Compound & Symmetry & Theory & Result \\
\hline
La4NiZn3 & P4/mmm & r2SCAN & elastic constant (C11) 77.8 GPa; elastic constant (C12) 39.7 GPa; elastic constant (C13) 40.8 GPa; elastic constant (C33) 77.3 GPa; elastic constant (C44) 6.5 GPa; elastic constant (C66) 30.3 GPa \\
AgCa$_{2}$Ge & P4/mmm & r2SCAN & plasma frequency 3.77 eV; rms Fermi velocity 5.68 ×10⁵ m/s; resistivity times mean free path 22.8 ×10⁻¹⁶ Ω m²; lowest plasma frequency 2.60 eV; highest plasma frequency 5.40 eV; resistivity times mean free path along best axis 13.7 ×10⁻¹⁶ Ω m² \\
In$_{4}$Au$_{4}$Ba$_{3}$ & Immm & r2SCAN & theoretical band gap 0.00 eV \\
PtNi$_{6}$ & C2/m & r2SCAN & states at the Fermi level per eV per atom of its element (Ni 3d) 1.25; states at the Fermi level per eV per atom of its element (Pt 5d) 0.45 \\
Mn$_{2}$Cu$_{2}$O$_{7}$ & Fdd2 & r²SCAN+U & mean Bader basin volume (Cu) 9.8 Å³; mean Bader basin volume (Mn) 7.6 Å³; mean Bader basin volume (O) 13.6 Å³ \\
MgBa$_{3}$Te$_{2}$O$_{9}$ & P$\bar{3}$m1 & r2SCAN & sunlight absorbed by an opaque piece 75 %; daylight through a 10 nm film 91 %; width of hyperbolic range 0.00 eV; mean interband ε2 from 800 to 2500 nm 7.9 \\
Al8BC5 & R-3m & r2SCAN & permittivity at 633 nm (ε1) 4.2; permittivity at 633 nm (ε2) 0.85 \\
Fe$_{25}$Ba$_{6}$S$_{27}$ & P$\bar{4}$m2 & r²SCAN shifted to the HSE06 gap & refractive index at long wavelengths 3.30; electronic permittivity 10.9; refractive index at 589 nm 2.88; birefringence at long wavelengths 0.063; birefringence at 589 nm 0.915; onset of direct absorption at 1 per μm 1.04 eV \\